Simulation summary

At the r2SCAN with spin–orbit coupling level, V₁₅WFe₄ [P4/mmm] shows a magnetic anisotropy constant of -0.54 MJ/m³ and a magnetic anisotropy energy of -0.062 meV per magnetic atom.
According to r²SCAN, Yb₃Ga₅O₁₂ [Ia3̄d] (at 300 kelvin) has a four phonon percent of heat carrying phonons scattering of 3.
According to r2SCAN+U, LiEu₂(CN₂)I₃ [Fd3̄m] has a Curie Weiss temperature of 5.9 K.
At the r2SCAN with spin–orbit coupling level, BaTcF₆ [R3̄] shows an orbital moments (spins along c, Tc) of -0.047 μB, an orbital moments (spins along c, F) of 0.003 μB, an orbital moments (spins along a, Tc) of -0.054 μB and an orbital moments (spins along a, F) of 0.003 μB.